Computed values

When ordered AgAuSe0.5S0.5 (space group Pm) is calculated with r2SCAN (remark: doubtful: the cell and its end members may not have kept one structure), the ΔE_mix vs. P21/m AgAuS and P21/m AgAuSe is 4.574 meV atom⁻¹.